Simulation summary

Q: What does r2SCAN give for the (110) face of cubic TbMgCo4 (space group F-43m)?
A: The WF is 3.63 eV.

Task: estimate the r2SCAN result for the (114) face of tetragonal TaCo2Al5 (space group I4/mmm) (non-spin-polarized).
Answer: WF 4.69 eV

Task: estimate the r2SCAN result for the (111) face of cubic La3ThH8 (space group Pm-3m).
Answer: WF 2.48 eV

Q: What does r2SCAN give for the (112) face of tetragonal LiAu7Al2 (space group I4/mmm)?
A: The WF is 4.73 eV.

Task: estimate the r2SCAN result for the (103) surface of YMn2Ge2 (space group I4/mmm).
Answer: WF 3.92 eV

Q: What does r2SCAN give for the (121) face of orthorhombic Nb4V2Si5 (space group Ibam)?
A: The WF is 4.16 eV.

Task: estimate the r2SCAN+rVV10 result for the (001) surface of CaFeC (space group P4/nmm).
Answer: WF 3.68 eV

Q: What does r2SCAN give for the (112) face of tetragonal ordered Mn3Ge0.5Si0.5 (space group P4/mmm)?
A: The WF is 4.48 eV.